First-principles data

formula	space group	system	method	remark	result
hydroxylated α-cristobalite SiO2(101) (single silanols, 4.9 OH/nm²)	-	band of the bend of OH bonded to Si (mixed with the Si-O stretch of OH bonded to Si; 3 modes per cell) at the reacting site after the step O-H* + HfCl4 → O-HfCl3* + HCl, 1.6 nm² cell	r2SCAN+rVV10	not checked against measurements; the product may have lower forms; less sure, as it couples to atoms that were held	out-of-plane IR intensity per cell 110 km/mol
Ir(111) (clean surface)	-	Mo atom (bonded to 6 C, and to 2 Ir of the surface) of intact adsorbed Mo(CO)6, coverage 0.98 per nm²	PBEsol ΔSCF on r2SCAN+rVV10 geometries	not checked against measurements; at best metastable, as a reacted form is lower; less sure for a transition metal in a compound	Mo 3d5/2 binding energy plus the adsorbate-free surface's work function minus the 3d5/2 binding energy of Mo bonded to 6 C in gaseous molybdenum hexacarbonyl -1.50 eV
Cu	Fm-3m	free-standing 1.07 nm thick (100) film, 6 atomic layers	r2SCAN	this method missed its lab check on elements' work functions	work function Φ 4.51 eV
amorphous Si3N4 with 4.3 NH2 and 4.3 NH per nm²	-	reaction [C4H6O2]H* + RuO4 → [C4H6O2]ORuO2(OH)* at a full inhibitor layer of butanoic acid (bound by nPrCOOH + NH2* → C4H7O2* + NH3; 4.3 per nm²), less one molecule per cell,, 1.16 nm² cell	r2SCAN+rVV10	one patch of a glass that a learned potential made; the slab has a lower form	reacting H-O distance at the transition state 1.12 Å; reacting C-O distance at the transition state 2.51 Å; reacting C-H distance at the transition state 1.47 Å
low-density amorphous InGaZnO4 (5.53 g/cm³)	-	Zn atom (bonded to 4 O; 3.87 Å from the defect) at an O vacancy holding two H (charge +2; as one H on metal and a hydroxyl; the missing O was bonded to 4 In; nearest metals In at 2.3 Å, In at 2.3 Å, In at 2.3 Å, In at 2.6 Å and Ga at 3.6 Å)	r2SCAN	such values missed their lab check; a learned potential made the glass	C_Q(⁶⁷Zn) -21.9 MHz; quadrupole asymmetry parameter η 0.61
the gas-phase dissociative electron attachment e⁻ + RuOF → RuO⁻ + F	-	-	ωB97M-V//ωB97X-D3(BJ)	not checked against measurements; a ground state's spin is unsure	0 K thermochemical threshold energy 3.48 eV
zinc-blende gallium monoarsenide	#216	substitutional cadmium on the gallium site (Cd_Ga), charge -1, no free-carrier scattering	PBEsol (partly with r2SCAN force constants) + T-matrix and Boltzmann transport	the same calculation in r2SCAN missed its lab check on dopants that give free carriers; the defect's scattering is probably a little low	defect concentration for a 10% reduction in lattice thermal conductivity at 300 K 1e+19 cm^-3; defect concentration for a 50% reduction in lattice thermal conductivity at 300 K 3.1e+20 cm^-3
amorphous InZnO_x (In/Zn = 1/3)	-	O atom (bonded to 2 In and 2 Zn; 3.65 Å from the defect) at interstitial H (charge -1; as a hydroxyl; nearest metals Zn at 2.6 Å, In at 2.7 Å, In at 2.8 Å, Zn at 2.9 Å and Zn at 2.9 Å)	LAK on r2SCAN geometries	such values missed their lab check; a learned potential made the glass; it may ionize in a larger cell; metals trap two of the electrons, and in HSE06 such forms are almost never as stable as charge +1	C_Q(¹⁷O) 3.68 MHz
Si0.5Ge0.5(100)-(2×1) with one F per dimer atom	-	etch step (*Ge)2(*GeF)SiF + F2(g) → (*Ge)2SiF2 + *GeF2 (F2 breaking the Si-Ge dimer bond), at a site where one Si atom starts bonded to F at 1.59, Ge at 2.38, Ge at 2.39, Ge at 2.46 Å, 1.22 nm² cell	r2SCAN+rVV10	not checked against measurements; one random arrangement of the alloy	reaction energy from the separated reactants to the product -7.71 eV
(0001) face of 4H-SiC with one hydrogen atom bonded to every surface silicon atom	-	etch step (*C)3SiH + NF2(g) → (*C)3Si• + NHF2(g) (NF2• taking H), 0.98 nm² cell	transition-state theory on r2SCAN+rVV10	this method missed its lab check on barriers; on the hexagonally stacked one of this polytype's two terraces; semilocal DFT tends to lower or remove radicals' barriers; the products lie above the transition state	log10 of the elementary-step rate per free surface site in s⁻¹ from the gas at p = 1 Torr and T = 25 °C -7.7; log10 of the elementary-step rate per free surface site in s⁻¹ from the gas at p = 1 Torr and T = 250 °C -3.3; log10 of the elementary-step rate per free surface site in s⁻¹ from the gas at p = 1 Torr and T = 600 °C -0.7; base-10 logarithm of the first-order rate constant in s⁻¹ for reaction of the adsorbed reactant at 25 °C 0.7
single Bi atom on unsupported graphene with a 5-7-7-5 Stone-Wales defect	-	-	rev-vdW-DF2 on r2SCAN+rVV10 geometries	the same calculation in r2SCAN+rVV10 missed its lab check	E_bind at the most favourable binding site, free-atom reference, positive when bound 0.44 eV; saddle-point energy for permeation relative to the free atom 7.86 eV; relative energy of the deepest site (zero: adatom on pristine sheet) -0.26 eV; energy relative to an adatom on the pristine sheet at the transition state for passing through 8.04 eV
polar orthorhombic (Pca21) HfO2 with Al on 6.25% of the cation sites and compensating vacancies on 1.56% of the O sites, with the dopants filling adjacent cation planes in turn, normal to the polar phase's b axis	-	stress-free, Hf30Al2O63 cell, uniform polarization reversal through the tetragonal structure	PBEsol	the same calculation in r2SCAN+rVV10 missed its lab check; real films switch at far lower fields	forward-switching intrinsic Ec, from the steepest gradient of the energy–polarization path 11.1 MV/cm; intrinsic Ec from the steepest slope of the path (backward) 7.2 MV/cm
all-bcc W(110)/Ta(110)/W(110) junction with 2 atomic layers of Ta	-	listed from the bottom up, strained by up to 2.7%, close-packed rows parallel	RPBE	the same calculation in r2SCAN missed its lab check; an idealized interface	Wad of the Ta/upper W interface 5.68 J/m2
TiN(100) (clean surface)	-	C atom (bonded to 3 H and Ga; one of 2 alike) of intact adsorbed GaMe3, coverage 0.86 per nm²	RPBE ΔSCF on r2SCAN+rVV10 geometries	its lab check passed, but had no case like this; the hole is probably overscreened in this small cell	binding energy Eb of the carbon 1s level with respect to the Fermi energy after calibration to one experimental line 284.60 eV
one Rh adatom on free-standing graphene with a V2(H)4 divacancy, i.e. one H bonded to each of the 4 rim atoms	-	where it lands	r2SCAN+rVV10	-	net Bader charge of Rh 0.29 e; Hirshfeld spin moment of Rh 0.58 μB; M_tot 1 μB; shortest Rh–C distance d_min 2.10 Å
CH2CCH adsorbed on the Mo (111) facet	-	-	rev-vdW-DF2	-	smallest bond length between C of the adsorbate and Mo of the surface 2.21 Å; max. C-H bond length (adsorbate) 1.14 Å; longest C-C bond length in the adsorbate 1.48 Å